DFT results

With r2SCAN, we obtain for an In atom (neighbours O at 2.04, 2.13, 2.18, 2.29 and 2.34 Å; H at 1.97 Å; nearest metal Ga at 3.04 Å; 1.97 Å from the defect) at an O vacancy holding one H (charge 0; as H on metal; the missing O was bonded to 2 In and 1 Zn; nearest metals Zn at 1.7 Å, In at 2.3 Å, In at 2.4 Å, Ga at 3.2 Å and Ga at 3.7 Å) in reduced-density amorphous InGaZnO<sub>4</sub> (ρ = 4.75 g cm⁻³) (remark: not checked against measurements; a learned potential made the glass; this method's Ga and In couplings were 30 to 70% too small in two measured radicals; the isotropic part lacks core polarization; this form is never the stable one in HSE06) an isotropic ¹¹⁵In hyperfine coupling of 303 MHz, a principal ¹¹⁵In hyperfine value (smallest in size) of 287 MHz, a principal ¹¹⁵In hyperfine value (middle in size) of 289 MHz and a principal ¹¹⁵In hyperfine value (largest in size) of 332 MHz.